formula & system & functional & remark & result \\
\hline
initially bare α-MoO3(010), after replacing 0.8 O per nm² by 2 Cl each & 1.29 nm² cell & r2SCAN+rVV10 & a rebuilt layer, which a real surface needn't reach; from a provisional projection; the slab may be too thin & mean ICOHP in the starting surface of the molybdenum–oxygen back bonds that remain intact, surface Mo subsequently bonded to 1 added Cl -5.64 eV; back-bond strength as mean ICOHP after modification, intact Mo–O bonds of surface Mo bonded to 1 added Cl -6.17 eV \\
initially bare tetragonal SrTiO3(001), SrO-ended, after replacing 14.9 O per nm² by S & 1.21 nm² cell & r2SCAN+rVV10 & a rebuilt layer, which a real surface needn't reach; from a provisional projection; the slab may be too thin & mean pre-modification ICOHP of the unbroken back bonds to O for a lifted surface Ti atom that binds 5 added S -4.52 eV; post-modification average ICOHP of the intact back-bonds to O from a raised surface Ti coordinated to 5 added S -5.77 eV \\
initially bare a-HfO2 with 10.0 HCl adsorbed per nm² & 1.20 nm² supercell & r2SCAN+rVV10 & a rebuilt layer, which a real surface needn't reach; from a provisional projection; one patch of a glass that a learned potential made & mean ICOHP in the starting surface of the hafnium–oxygen back bonds that remain intact, surface Hf subsequently bonded to 1 added Cl -5.20 eV; back-bond strength as mean ICOHP after modification, intact Hf–O bonds of surface Hf bonded to 1 added Cl -5.02 eV \\
hydroxylated α-Al2O3(1-102), with 4.1 terminal OH and 4.1 bridging OH per nm², after adsorbing 6.6 HF per nm² & 1.22 nm² cell & r2SCAN+rVV10 & a rebuilt layer, which a real surface needn't reach; from a provisional projection; the starting surface has a lower form & mean ICOHP in the starting surface of the aluminum–oxygen back bonds that remain intact, surface Al subsequently bonded to 1 added F -4.85 eV; back-bond strength as mean ICOHP after modification, intact Al–O bonds of surface Al bonded to 1 added F -4.61 eV \\